Formula	Symmetry	System	Theory	Unit-cell parameter a [Å]	Lattice constant c [Å]	⟨dNN⟩ (dopant site, 6-fold coordination) [Å]	Lattice volume change on a per-atom basis [%]
tantalum(III) nitride (TaN)	P6_3/mmc, hexagonal	N-site S (S_N), x_S = 6.25%	PBE	2.962	11.84	2.377	2.694